| Crystal | Symmetry | System | Method | Remark | Volume [A^3/atom] |
|---|---|---|---|---|---|
| Ca4Bi6O13 | Amm2 | at 20 GPa | r²SCAN | - | 14 |
| copper(I) cyanide (CuCN) | P6mm | - | r2SCAN+D3(BJ) | doubtful: it relaxed to a cell whose proportions differ from the given one's by over 8% | 15 |
| Br₂Cl₄Fr₂NaSc | I4/mmm | - | PBEsol | - | 31 |
| NiAsTe | Pmn21 | - | r²SCAN | - | 19 |